ZnAg2SiSe4 (space group #82), bands: hse06, direction: fastest, kelvin: 300, field: 100, length: 50, height: 0.65 by ensemble Monte Carlo (on r2SCAN's valleys corrected by HSE06, with an input set by hand) (remark: with an input chosen by hand) → electron v_d,max 1.61 10⁷ cm/s, electric field to reach 90% of the maximum electron drift velocity 19 kV/cm, electron peak-velocity field 26 kV/cm, electron velocity roll-off from the peak field E_p to 2E_p 34 %, electron drift velocity under an applied field of 100 kV/cm 0.69 10⁷ cm/s, ensemble-averaged electron energy at a field strength of 100 kV/cm 0.616 eV